Computed values

Q: What does PBE give for the (0001) Hf3Sb surface (No. 194) (film thickness 5.2 Å)?
A: The mean nearest-neighbour (NN) spacing is 2.996 Å, the z_max − z_min of the slab's atomic positions is 3.111 Å and the min. internuclear distance is 2.949 Å.